Task: estimate the PBEsol on HSE06 geometries result for substitutional La on the Hf site complexed with H in an interstitial position in m-hafnium oxide (charge -1, spin 1/2, about C1 symmetry, nucleus: Hf with 7 O at 2.04 to 2.24 Å, 5.64 Å from the atom with the most spin) (remark: hardly checked against measurements for such a metal; this charge is never the stable one; the orbital term is left out, and may be large; the isotropic part lacks core polarization).
Answer: ¹⁷⁷Hf Fermi contact hyperfine interaction 14.9 MHz and axial part (A∥ − A_iso)/2 of the ¹⁷⁷Hf hyperfine tensor -0.49 MHz

Q: What does HSE06 give for a Hf vacancy defect complexed with an O vacancy defect in monoclinic HZO (HfZrO4) (space group Pc) (polar orthorhombic phase, Hf and Zr in alternate (001) planes, charge -3, spin 1/2, on the O site with 2 Hf and 1 Zr at a mean 2.11 Å, about C1 symmetry, nucleus: Hf with 7 O at 2.04 to 2.24 Å, 3.4 Å from the atom with the most spin) (remark: hardly checked against measurements for such a metal; the isotropic part lacks core polarization)?
A: The ¹⁷⁷Hf Fermi contact hyperfine interaction is 9.33 MHz and the axial part (A∥ − A_iso)/2 of the ¹⁷⁷Hf hyperfine tensor is -0.20 MHz.

Q: What does HSE06 give for substitutional N on the O site complexed with an O vacancy defect in zircon-type hafnium silicate (charge 0, spin 1/2, about Cs symmetry, nucleus: Hf with 7 O at 2.04 to 2.23 Å, 3.71 Å from the atom with the most spin) (remark: this charge is never the stable one; the isotropic part lacks core polarization)?
A: The ¹⁷⁷Hf Fermi contact hyperfine interaction is 45.7 MHz and the axial part (A∥ − A_iso)/2 of the ¹⁷⁷Hf hyperfine tensor is 5.93 MHz.

Q: What does DD-PBE0 on HSE06 geometries give for interstitial Hf in diamond cubic Si (space group Fd-3m) (charge +1, spin 3/2, about Td symmetry, nucleus: Hf with 10 Si at 2.51 to 2.80 Å, part of the defect and with the most spin) (remark: hardly checked against measurements for such a metal; the orbital term is left out, and may be large; the isotropic part lacks core polarization)?
A: The ¹⁷⁷Hf Fermi contact hyperfine interaction is -0.25 MHz and the axial part (A∥ − A_iso)/2 of the ¹⁷⁷Hf hyperfine tensor is 0.00 MHz.